Calculated properties

At the PBE0-D3(BJ)//ωB97X-D3(BJ) level, the reactant complex of the gas-phase ligand exchange ScBr3 + Ga(CH3)3 → Sc(CH3)Br2 + Ga(CH3)2Br (singlet) (remark: not checked against measurements) shows a relative enthalpy at 298 K (vs. separated reactants) of -83.0 kJ mol⁻¹.

According to PBE0-D3(BJ)//ωB97X-D3(BJ), the reactant-side complex (gas-phase oxidative addition, Ru(CO)3 + HF → RuHF(CO)3) (calculated as a singlet) (remark: not checked against measurements) has a relative enthalpy at 298 K (vs. separated reactants) of -47.1 kJ mol⁻¹.